C (Fd-3m), Ge on C's site next to O on C's site, charge +1, spin 1/2, about Cs symmetry, nucleus: C with 4 C at 1.53 to 1.55 Å, 2.32 Å from the atom with the most spin, mean of 2 alike by PBEsol on HSE06 geometries -> ¹³C Fermi contact term a 37.3 MHz, dipolar ¹³C hyperfine coupling constant T (A∥ = a_iso + 2T) 5.04 MHz, site spin magnetisation (Voronoi-cell integration) 0.042 electrons
the reaction SiHCl3* → SiHCl2* + Cl* on Ni-terminated δ-Ni2Si(100) (axes b < a < c) precovered with 5.7 CO per nm², 1.05 nm² cell by RPBE//rev-vdW-DF2 (remark: not checked against measurements; the layer rearranges into a higher form than its reference, and a lower one may exist; it may split as it lands) -> reaction energy with each species adsorbed separately -0.57 eV
non-crystalline In-Zn oxide of metal composition In:Zn = 1:3, Zn atom (bonded to 4 O; 3.76 Å from the defect) at an O vacancy (charge +2; the missing O was bonded to 4 Zn; nearest metals Zn at 1.9 Å, Zn at 2.1 Å, Zn at 2.4 Å, Zn at 2.9 Å and Zn at 2.9 Å) by r2SCAN (remark: not checked against measurements; a learned potential made the glass; without the cell's charged background, about 0.2 eV higher per unit of positive charge; with the core hole its sign may differ) -> initial-state Zn 1s core-level shift (CLS) from the mean Zn binding energy in the defect-free film -0.10 eV, initial-state zinc 1s core-electron binding energy minus that of the same atom without the defect 0.20 eV
Al2O3/Si(001), O atom (bonded to 3 Al at 1.80 to 1.90 Å; 1.4 Å from the defect's centre; 4.7 Å into the amorphous Al2O3 from the interface) at an O vacancy (charge +2; 4.3 Å into the amorphous Al2O3 from the interface) in a stack by PBEsol ΔSCF on HSE06 geometries (remark: atoms' shifts narrowly missed their lab check; one small model of the interface; includes a wider rearrangement of the stack; an unsure alignment) -> EB − ⟨EB⟩ for O 1s (average taken inside the amorphous Al2O3 without the defect) 0.39 eV, initial-state component of the O 1s binding-energy shift, referenced to the average peak position inside the pristine a-Al2O3 0.54 eV, core-hole relaxation contribution to the O 1s chemical shift vs. the defect-free a-Al2O3 interior average -0.15 eV
short-circuited Au/PbZr0.5Ti0.5O3/Au heterostructure (tetragonal P4mm film, all layers (001)-oriented), 16 cation planes thick, ending in (Zr,Ti)O2 below and PbO above, ordered alloy, fcc Au strained to fit the film, abrupt single-domain model, polarized away from the top interface by LDA on r2SCAN+rVV10 geometries (remark: not checked against measurements; sensitive to the k-mesh) -> E⊥ in the film (normal to the film plane, negative if opposing P) -4.9 MV/cm
gaseous Si(NH2)(NMe2)3, name: aminotris(dimethylamino)silane by binary-encounter-Bethe (BEB) theory on G0W0 levels//ωB97X-D3(BJ) (remark: not checked against measurements) -> Maxwellian EII rate coefficient at kT_e = 2 eV 1.2e-15 m³/s, Maxwellian EII rate coefficient at kT_e = 3 eV 7.9e-15 m³/s, Maxwellian EII rate coefficient at kT_e = 5 eV 4.6e-14 m³/s, Maxwellian EII rate coefficient at kT_e = 10 eV 2.3e-13 m³/s
reaction Ru(CH2CHCH2)2(cod)* → Ru(cyclo[CCH2CH2CHCHCH2CH2CH])(CH2CHCH2)2* + H* on Ru(0001) precovered with 7.5 O per nm², 1.59 nm² cell, cod: 1,5-cyclooctadiene by harmonic transition-state theory on optB88-vdW//rev-vdW-DF2 (remark: the same calculation in rev-vdW-DF2 missed its lab check on clean surfaces' barriers; the barrier may be too high, as the path starts above the reactants' lowest state; may be too fast, as any rise to the separated fragments isn't counted) -> base-10 logarithm of the forward reaction rate constant in s⁻¹ at 200 °C -1.0, base-10 logarithm of the forward reaction rate constant in s⁻¹ at 300 °C 1.4, base-10 logarithm of the forward reaction rate constant in s⁻¹ at 400 °C 3.1
amorphous In-Zn oxide (In:Zn = 2:1), O atom (bonded to 2 In and 2 Zn at 1.93 to 2.30 Å), defect-free, quenched sample 8 by HSE06 on r2SCAN geometries (remark: such values missed their lab check; a learned potential made the glass; the sign means little, as η is near 1) -> ¹⁷O NMR quadrupolar coupling parameter C_Q -2.69 MHz
gas-phase abstraction reaction Ru(C4H6)(PhEt) + O → Ru(cyclo[C(CHCH3)CHCHCHCHCH])(CH2CHCHCH2) + OH, PhEt: ethylbenzene by ωB97X-D3(BJ) (ωB97X-V for some structures) -> S(TS) − S(separated reactants) at 298 K and 1 bar on the triplet path -108.3 J/(mol K), ΔZPVE from separated reactants to the transition state on the triplet PES -16.1 kJ/mol
non-crystalline In–Ga–Zn oxide with [In]:[Ga]:[Zn] = 2:3:1, O atom (bonded to 3 In and 1 Ga; 3.87 Å from the defect) at interstitial H (charge +1; as a hydroxyl; nearest metals Ga at 2.5 Å, In at 2.6 Å, In at 2.6 Å, In at 2.8 Å and Zn at 3.2 Å) by r2SCAN (remark: such values missed their lab check; a learned potential made the glass; includes a lasting rearrangement of the glass) -> ¹⁷O NMR quadrupolar coupling parameter C_Q -0.90 MHz, asymmetry parameter of the nuclear quadrupole interaction 0.60
wz-AlN:Mg,W with 6.25% Mg and 2.08% W as percentages of all cation sites, stress-free, one quasi-random Al44Mg3WN48 cell, uniform polarization reversal through the layered hexagonal structure by LDA (remark: the same calculation in r2SCAN+rVV10 missed its lab check; real films switch at far lower fields) -> intrinsic coercive field for forward switching, from the steepest slope of the energy path 21.8 MV/cm, intrinsic Ec from the steepest slope of the path (backward) 23.0 MV/cm
4H-SiC (P6_3mc, No. 186), P_Si–B_C center, 4H polytype, charge +1, spin 1/2, on the quasi-cubic site of C and the quasi-cubic site of Si, about C1 symmetry, nucleus: Si with 3 C at 1.87 to 1.91 Å and 1 B at 2.00 Å, 2.0 Å from the atom with the most spin by r2SCAN on HSE06 geometries (remark: the isotropic part lacks core polarization) -> Fermi-contact hyperfine coupling a for silicon-29 0.99 MHz, ²⁹Si anisotropic hyperfine parameter b (with A∥ = a + 2b) -10.6 MHz